DFT results

With r2SCAN on r2SCAN+rVV10 geometries, we obtain for a freestanding (111)-oriented film of R3-phase HfO₂ (5 cation layers thick) (indexed on a 5.1 × 5.1 × 5.1 Å cell, 1×2 cell, with 1 × (O²⁻ added on the positive face and O²⁻ taken off on the negative face) per 88 Å² cell, faces named by its polarization as cut) (remark: not checked against measurements) a relative energy of the parent bulk polymorph, referenced to bulk monoclinic P21/c of 203.7 meV per cation.